Computed values

Crystal, Space group, Method, E_f [eV atom⁻¹]
Ag₂AsNi₂P, P4mm, PET-OMat-S (machine-learned potential), -0.09